DFT results

Task: estimate the rev-vdW-DF2 result for SiHI$_2$ adsorbed on the CO-precovered Si-terminated NiSi$_2$(111) surface (7.8 CO/nm²) (supercell area of 1.15 nm²) (remark: the layer rearranges into a lower form than its reference; an adsorbed state may be short-lived; the layer has a lower arrangement that the search missed; the layer is metastable).
Answer: minimum Si-Si bond length between adsorbate and surface 2.35 Å, longest I–Si bond in the adsorbed species 2.49 Å and d(Si–H) in the adsorbate 1.49 Å

Task: estimate the rev-vdW-DF2 result for SiHCl$_2$/Si-terminated Mo$_3$Si(110) with an O precoverage of 17.0 nm⁻² (supercell area of 1.35 nm²) (remark: the surface itself rearranges; the layer has a lower arrangement that the search missed; the search may have missed a lower arrangement of the layer; may include a further rebuilding of the surface).
Answer: minimum Si-Si bond length between adsorbate and surface 2.35 Å, longest Cl–Si bond in the adsorbed species 2.06 Å and d(Si–H) in the adsorbate 1.49 Å

Q: What does rev-vdW-DF2 give for SiH$_3$SiH$_2$/Si-terminated NbSi$_2$(10$\bar{1}$2) with an Cl precoverage of 9.1 nm⁻² (supercell area of 1.53 nm²) (remark: the surface itself rearranges; the layer rearranges into a higher form than its reference, and a lower one may exist; an adsorbed state may be short-lived; the layer has a lower arrangement that the search missed; the search may have missed a lower arrangement of the layer; may include a further rebuilding of the surface)?
A: The minimum Si-Si bond length between adsorbate and surface is 2.47 Å, the minimum adsorbate–surface Si–Nb distance is 2.68 Å, the minimum adsorbate–surface H–Nb distance is 1.89 Å, the longest Si–H bond in the adsorbed species is 1.75 Å and the Si–Si bond length in the adsorbate is 2.36 Å.

Q: What does rev-vdW-DF2 give for SiH3 adsorbed on Si-terminated TaSi2(10-12) precovered with 7.9 CH3O per nm² (1.53 nm² cell) (remark: the surface itself rearranges; the layer rearranges into a lower form than its reference; the layer has a lower arrangement that the search missed; the search may have missed a lower arrangement of the layer; may include a further rebuilding of the surface)?
A: The minimum Si-Si bond length between adsorbate and surface is 2.39 Å and the longest Si–H bond in the adsorbed species is 1.51 Å.